formula, space group, case, theory, remark, work function [eV]
BaCa2Mg intermetallic, P4/mmm, "(110) slab, slab thickness = 5.5 Å", DFT (PBEsol), -, 2.60
La5RuTe4, I4/m, "(001) surface, 12.8 Å film", DFT (PBEsol), -, 3.23
Ta5W intermetallic, Cmmm, "(010) slab, slab thickness = 20.8 Å", DFT-LDA, -, 4.98
Cu3Al2 intermetallic, R-3m, "(10-11) slab, slab thickness = 9.3 Å", r2SCAN-L, -, 4.34
PtPdCu2 intermetallic, -, "(110)-oriented slab, t ≈ 8 Å, outermost Cu atoms replaced with Ag", DFT (PBEsol), -, 5.00
Zr2CrN3, Immm, "(010) surface, 6.7 Å film", r2SCAN meta-GGA, doubtful, 2.87
Y2IrSi2 (yttrium iridium silicide), -, "(100)-oriented slab, ca. 13 Å thick, in the ordered crystal's own setting, outermost Y sites occupied by Sc", r2SCAN meta-GGA, -, 3.86
SrLa2 intermetallic, P-3m1, "(10-11) slab, slab thickness = 18.6 Å", r2SCAN+D4, -, 2.63